Calculated properties

Calculations on the bond-breaking step CH3CH(CH3)OH* → CH3CH(CH3)O* + hydrogen adatom on ruthenium (0001) with a preadsorbed CH2CHCH2 density of 2.9 nm⁻² (1.02 nm² cell) with harmonic transition-state theory on optB88-vdW//rev-vdW-DF2 (remark: the same calculation in rev-vdW-DF2 missed its lab check on clean surfaces' barriers; any barrier to entering the layer is left out; may be too fast, as any rise to the separated fragments isn't counted) yield a log₁₀ of the reaction probability per gas-surface collision at 300 °C, without blocking by the layer of -0.3.